We ran DFT (r2SCAN) on an O atom (bonded to 1 In and 2 Ga; 3.23 Å from the defect) at interstitial H (charge -1; as a hydroxyl; nearest metals Ga at 2.6 Å, Ga at 2.6 Å, Ga at 2.8 Å, Ga at 2.8 Å and In at 3.0 Å) in amorphous In-Ga mixed oxide with a molar In-to-Ga ratio of 1:5 (remark: such values missed their lab check; a learned potential made the glass; the structure isn't a minimum in HSE06; metals trap two of the electrons, and in HSE06 such forms are almost never as stable as charge +1; includes a lasting rearrangement of the glass) and found that its ¹⁷O quadrupolar coupling constant C_Q is 2.04 MHz and its EFG tensor asymmetry is 0.05.

We ran DFT-PBEsol on a kink in the [1-11]-oriented step on the (110) surface of nickel monoaluminide (NiAl) (Pm-3m, No. 221) (unreconstructed, from the vicinal (6 5 -2) surface with kinks 8.3 Å apart and terraces 7.7 Å wide, the sort of kink that has 0.5 fewer Al atoms than the crystal and its terraces would have, for the Ni atom with 7 neighbours within 2.98 Å) and found that its atomic shift from the bulk-truncated position perpendicular to the vicinal plane (positive toward the vacuum) is -0.27 Å, its average bond length change relative to bulk is -5.5 % and its centre of gravity of the occupied d states referenced to the Fermi energy is -1.58 eV.